Crystal  System  Functional  Remark  ¹⁷O C_Q [MHz]
amorphous InGaZnO4 quenched at 3 K/ps  O atom (bonded to 2 In and 1 Ga; 3.55 Å from the defect) at interstitial H (charge -1; as a hydroxyl; nearest metals Ga at 2.4 Å, Zn at 2.5 Å, Zn at 2.9 Å, Zn at 2.9 Å and Ga at 3.1 Å)  LAK on r2SCAN geometries  such values missed their lab check; a learned potential made the glass; metals trap two of the electrons, and in HSE06 such forms are almost never as stable as charge +1  4.01